Formula  Space group  System  Method  Remark  Result
a-GaZnO (Ga:Zn = 1:1)  -  Zn atom (bonded to 4 O; 3.33 Å from the defect) at an O vacancy (charge +2; the missing O was bonded to 1 Ga and 2 Zn; nearest metals Zn at 1.9 Å, Ga at 2.4 Å, Zn at 2.4 Å, Ga at 2.7 Å and Zn at 2.8 Å)  r²SCAN  not checked against measurements; a learned potential made the glass; without the cell's charged background, about 0.2 eV higher per unit of positive charge; with the core hole its sign may differ  Zn 1s binding energy shift without final-state effects, relative to the Zn average in the defect-free film -0.19 eV; Zn 1s binding energy shift in the initial-state approximation, relative to the same atom without the defect -0.31 eV
α-Al2O3  No. 167  complex formed by a Mg atom occupying an Al lattice site and a Zn atom occupying an Al lattice site, charge 0, spin 1, about C1 symmetry, nucleus: Mg with 6 O at 1.93 to 2.07 Å, part of the defect, 1.99 Å from the atom with the most spin  HSE06  the isotropic part lacks core polarization  isotropic part of the ²⁵Mg hyperfine tensor 1.77 MHz; anisotropic ²⁵Mg hyperfine coupling constant b (A∥ = a + 2b) 0.13 MHz
SiCl4* → SiCl3* + Cl* step on Si-terminated NiSi2(111) at a PF3 precoverage of 1.7 nm⁻²  -  periodic surface cell of 1.15 square nanometres  r2SCAN+rVV10//rev-vdW-DF2  the same calculation in rev-vdW-DF2 missed its lab check on clean surfaces' barriers; any barrier to entering the layer is left out; only an estimate, as no saddle converged  saddle-point energy with respect to the gaseous reactant 0.17 eV
Ag  No. 225  substitutional Sc on the Ag site at the 1/2⟨110⟩ edge dislocation, dislocation with b = 1/2⟨110⟩ lying along ⟨112⟩ in the (111) slip plane, defect–image distance 9.9 Å along the line  PBEsol  the same calculation in r2SCAN missed its lab check  binding energy to the dislocation (positive = attractive) 0.11 eV
bare Rh(111)  -  band of the symmetric Hf-Cl stretch of Cl bonded to Hf and Rh (one mode per cell) at the reacting site after the step HfCl4 → HfCl3* + Cl*, 1.0 nm² cell  rev-vdW-DF2  such values missed their lab check in r2SCAN+rVV10; the product may have lower forms  harmonic vibrational frequency 306 cm^-1
Si-H bond scission in Si(SiH3)(OH)2-H by HF plus H3O⁺ in aqueous solution (model of silicon)  -  3 extra explicit H2O, [preassociated etchant] = 1 M, associative mechanism  B3LYP-D4/C-PCM  this method missed its lab check  rise in G at 25 °C evaluated between the same two points as the ωB97M-V barrier 76.1 kJ/mol
Si-O bond breaking by OH⁻(aq) in SiO2 modeled as a SiF3-OSiH3 cluster  -  extra explicit waters: 4, etchant: 1 M, mechanism: associative, path: alternative to the lowest found  PBE0-D3(BJ)/SMD//B3LYP-D4  this method missed its lab check; rough, as a constrained structure stands in for a saddle  activation free energy at 25 °C (largest rise from the reactants or any earlier minimum) 64.0 kJ/mol
the aqueous cleavage of the Si-O bond of SiH(OSiH3)2-OSiH3 (a cluster model of hydrogen silsesquioxane) by HF2⁻  -  3 further explicit waters, etchant at 1 mol/L, associative path  ωB97M-V/SMD//B3LYP-D4  this method missed its lab check; the change with temperature is unreliable  activation free energy at 80 °C (largest rise from the reactants or any earlier minimum) 63.0 kJ/mol; log10 of the per-bond transition state theory rate in s⁻¹ at 80 °C in 1 M etchant 3.6
aminated monoclinic HfO2(001), with 3.8 bridging NH2 and 3.8 bridging OH per nm², then modified (added HF: 0.9 per nm²)  -  recoil ejection of Hf(NH3) from the surface, Hf(NH3) kicked collectively along the outward normal, 5 Hf–O + 1 Hf–F bonds to the surface, Hf depth 2.72 Å below the top atom, cell area 1.06 nm², 0 K  PBEsol on r2SCAN geometries  not checked against measurements  unrelaxed removal energy of neutral Hf(NH3) (all atoms fixed) 24.67 eV
clean gold (111) surface  -  ordered monolayer of the alcohol C8H18O (R-OH → RO* + ½ H2, R = octyl), 3.92 × 10¹⁴ molecules/cm², 2 per cell  rev-vdW-DF2  this kind of calculation missed its lab check; such tilts were far too large; without the herringbone reconstruction  average angle between the molecular tails and the surface normal 48.5 °
hexagonal La2O3  -  C atom occupying a La lattice site, total magnetic moment 2 μB for q = -3 and 1 μB for q = -4  HISS  the same atoms are lower as another defect  ΔQ (-3/-4) 3.30 amu^½ Å; largest atom displacement on changing charge state, -3/-4 0.16 angstrom
Pt(111) with adsorbed CCHCH2CHCCH2CH2CO  -  -  rev-vdW-DF2  -  d_min(C–Pt), adsorbate C to surface Pt 1.97 angstrom; largest C-C bond length inside the adsorbate 1.53 angstrom; r(C–O) within the adsorbate 1.21 angstrom